Simulation summary

compound & system & functional & Wiberg index of the bond between iron and the ligand's endocyclic nitrogen & WBI for the Fe–O$_{water}$ bond \\
\hline
Fe(C$_3$H$_4$N$_2$)$_3$(H$_2$O)$_3$³⁺ (aq) & octahedral, sextet, ligand bound by 3 ring N, protonated at ring N ×3; ligand, in any protonation state: imidazole & ωB97M-V/SMD//B3LYP-D4 with no outer waters & 0.33 & 0.20 \\